beta-FeSi2, beryllium substituting for silicon (site 2 of 2), 1-in-16 replacement
functional: DFT-r2SCAN
substitution energy E_sub: 1.26 eV

antiperovskite Ca3SnO, germanium substituting for tin, 1-in-8 replacement
functional: r²SCAN+D3(BJ)-ATM
substitution energy E_sub: 0.39 eV

monoclinic Pd3Pt3AlIn (#12)
functional: DFT-r2SCAN
compression modulus: 201 GPa

rhombohedral Ba2Ta15O32 (#148)
functional: LAK
density of states N(E) averaged over approximately EF ± 0.4 eV: 0.182 states/eV per atom